First-principles data

1. [Mn(C2O4)(OH)(H2O)3]- (solvent: water), octahedral, sextet, ligand bound by 2 carboxyl O; ligand, in any protonation state: oxalate: B3LYP-D4/C-PCM with no outer waters shortest manganese–carboxyl oxygen bond length 2.187 Å, maximum bond length d(Mn–O) to the ligand's carboxyl oxygen 2.197 Å, Mn–O_OH distance 2.022 Å, shortest bond distance between manganese and an aqua ligand 2.304 Å, max. manganese–water bond length r(Mn–O_w) 2.326 Å